InLiF4 in Pbcn
functional: r²SCAN
bulk over shear modulus: 1.97
longitudinal sound speed: 5.09 km/s
transverse sound speed: 2.80 km/s
mean sound speed: 3.12 km/s
Debye temperature: 412 K
minimum lattice thermal conductivity: 1.2 W/(m K)

Sn2PdSc6 in P-62m
functional: r²SCAN
remark: metallic, and in good metals electrons carry most of the heat
bulk over shear modulus: 2.19
longitudinal sound speed: 4.98 km/s
transverse sound speed: 2.65 km/s
mean sound speed: 2.96 km/s
Debye temperature: 312 K
minimum lattice thermal conductivity: 0.71 W/(m K)

Zn4Th in I4/mmm
functional: r²SCAN
remark: metallic, and in good metals electrons carry most of the heat
bulk over shear modulus: 1.86
longitudinal sound speed: 4.35 km/s
transverse sound speed: 2.43 km/s
mean sound speed: 2.71 km/s
Debye temperature: 305 K
minimum lattice thermal conductivity: 0.73 W/(m K)

C17H11NdO11 in P-1
functional: r2SCAN+rVV10
bulk over shear modulus: 1.73
longitudinal sound speed: 4.03 km/s
transverse sound speed: 2.30 km/s
mean sound speed: 2.56 km/s
Debye temperature: 356 K
minimum lattice thermal conductivity: 1.1 W/(m K)

ZnAu3Ca4 in Pmm2
functional: r²SCAN
remark: metallic, and in good metals electrons carry most of the heat
bulk over shear modulus: 2.39
longitudinal sound speed: 3.33 km/s
transverse sound speed: 1.73 km/s
mean sound speed: 1.93 km/s
Debye temperature: 196 K
minimum lattice thermal conductivity: 0.44 W/(m K)

Ba2PdSi in R3m
functional: r2SCAN+rVV10
remark: metallic, and in good metals electrons carry most of the heat
bulk over shear modulus: 3.04
longitudinal sound speed: 2.40 km/s
transverse sound speed: 1.15 km/s
mean sound speed: 1.29 km/s
Debye temperature: 115 K
minimum lattice thermal conductivity: 0.23 W/(m K)

Ba3Nb2O18P4 in P-1
functional: r²SCAN
bulk over shear modulus: 2.19
longitudinal sound speed: 4.63 km/s
transverse sound speed: 2.47 km/s
mean sound speed: 2.75 km/s
Debye temperature: 331 K
minimum lattice thermal conductivity: 0.87 W/(m K)

Ga4IrRh3Sr2 in P-4m2
functional: r²SCAN
remark: metallic, and in good metals electrons carry most of the heat
bulk over shear modulus: 2.97
longitudinal sound speed: 4.32 km/s
transverse sound speed: 2.09 km/s
mean sound speed: 2.34 km/s
Debye temperature: 261 K
minimum lattice thermal conductivity: 0.66 W/(m K)

BiCaO3 in C2/c
functional: r²SCAN
bulk over shear modulus: 2.46
longitudinal sound speed: 5.24 km/s
transverse sound speed: 2.69 km/s
mean sound speed: 3.02 km/s
Debye temperature: 368 K
minimum lattice thermal conductivity: 0.99 W/(m K)

sodalite-type Ga3Na4Ge3O12Cl
functional: r²SCAN
bulk over shear modulus: 2.72
longitudinal sound speed: 5.07 km/s
transverse sound speed: 2.52 km/s
mean sound speed: 2.83 km/s
Debye temperature: 331 K
minimum lattice thermal conductivity: 0.87 W/(m K)

NbCo4B2 in Cmmm
functional: r²SCAN
remark: metallic, and in good metals electrons carry most of the heat
bulk over shear modulus: 1.74
longitudinal sound speed: 7.35 km/s
transverse sound speed: 4.19 km/s
mean sound speed: 4.66 km/s
Debye temperature: 645 K
minimum lattice thermal conductivity: 1.9 W/(m K)

CaHBr in P4/nmm
functional: r2SCAN+rVV10
bulk over shear modulus: 1.38
longitudinal sound speed: 4.09 km/s
transverse sound speed: 2.48 km/s
mean sound speed: 2.74 km/s
Debye temperature: 305 K
minimum lattice thermal conductivity: 0.70 W/(m K)